Ga2O3 (amorphous), Ga atom (bonded to 4 O; 3.34 Å from the defect) at interstitial H (charge -1; as H on metal; nearest metals Ga at 1.5 Å, Ga at 2.9 Å, Ga at 2.9 Å, Ga at 3.0 Å and Ga at 3.3 Å); r2SCAN meta-GGA (remark: not checked against measurements; a learned potential made the glass; usually not the lowest form at this charge; without the cell's charged background, about 0.2 eV higher per unit of positive charge; with the core hole its sign may differ); initial-state contribution to the Ga 1s binding energy shift from the average over Ga atoms in the defect-free film: -0.12 eV; Ga 1s binding energy shift in the initial-state approximation, relative to the same atom without the defect: -0.02 eV
reduced-density amorphous InGaZnO4 (ρ = 5.53 g cm⁻³), Ga atom (bonded to 5 O; 3.85 Å from the defect) at interstitial H (charge +1; as a hydroxyl; nearest metals Ga at 2.4 Å, In at 2.7 Å, Ga at 2.8 Å, Zn at 2.9 Å and In at 3.5 Å); r2SCAN meta-GGA (remark: not checked against measurements; a learned potential made the glass; without the cell's charged background, about 0.2 eV higher per unit of positive charge; with the core hole its sign may differ); initial-state contribution to the Ga 1s binding energy shift from the average over Ga atoms in the defect-free film: -0.59 eV; Ga 1s binding energy shift in the initial-state approximation, relative to the same atom without the defect: -0.43 eV
In-Ga-Zn oxide (amorphous, 1:3:2 metal atomic ratio), Ga atom (bonded to 5 O; 3.12 Å from the defect) at interstitial H (charge +1; as a hydroxyl; nearest metals Zn at 2.4 Å, In at 2.5 Å, In at 2.8 Å, Ga at 2.9 Å and Zn at 2.9 Å); r2SCAN meta-GGA (remark: not checked against measurements; a learned potential made the glass; without the cell's charged background, about 0.2 eV higher per unit of positive charge; with the core hole its sign may differ); initial-state contribution to the Ga 1s binding energy shift from the average over Ga atoms in the defect-free film: -0.06 eV; Ga 1s binding energy shift in the initial-state approximation, relative to the same atom without the defect: 0.01 eV
amorphous Ga-Zn mixed oxide with a molar Ga-to-Zn ratio of 5:1, Ga atom (bonded to 4 O; 3.84 Å from the defect) at interstitial H (charge +1; as a hydroxyl; nearest metals Ga at 2.5 Å, Ga at 2.5 Å, Zn at 2.6 Å, Zn at 2.9 Å and Ga at 3.1 Å); r2SCAN meta-GGA (remark: not checked against measurements; a learned potential made the glass; without the cell's charged background, about 0.2 eV higher per unit of positive charge; with the core hole its sign may differ); initial-state contribution to the Ga 1s binding energy shift from the average over Ga atoms in the defect-free film: 0.41 eV; Ga 1s binding energy shift in the initial-state approximation, relative to the same atom without the defect: 0.13 eV
amorphous In-Ga mixed oxide with a molar In-to-Ga ratio of 1:1, Ga atom (bonded to 4 O; 3.34 Å from the defect) at interstitial H (charge -1; as a hydroxyl; nearest metals In at 2.6 Å, In at 2.7 Å, Ga at 2.8 Å, In at 2.8 Å and In at 3.0 Å); r2SCAN meta-GGA (remark: not checked against measurements; a learned potential made the glass; the structure isn't a minimum in HSE06; metals trap two of the electrons, and in HSE06 such forms are almost never as stable as charge +1; includes a lasting rearrangement of the glass; without the cell's charged background, about 0.2 eV higher per unit of positive charge; with the core hole its sign may differ); initial-state contribution to the Ga 1s binding energy shift from the average over Ga atoms in the defect-free film: -0.05 eV; Ga 1s binding energy shift in the initial-state approximation, relative to the same atom without the defect: -0.12 eV
amorphous In-Ga-Zn oxide (In:Ga:Zn = 2:1:1), Ga atom (bonded to 4 O; 2.73 Å from the defect) at interstitial H (charge +1; as a hydroxyl; nearest metals Ga at 2.3 Å, Zn at 2.5 Å, In at 2.7 Å, Ga at 2.7 Å and Zn at 2.8 Å); r2SCAN meta-GGA (remark: not checked against measurements; a learned potential made the glass; without the cell's charged background, about 0.2 eV higher per unit of positive charge; with the core hole its sign may differ); initial-state contribution to the Ga 1s binding energy shift from the average over Ga atoms in the defect-free film: 0.10 eV; Ga 1s binding energy shift in the initial-state approximation, relative to the same atom without the defect: 0.23 eV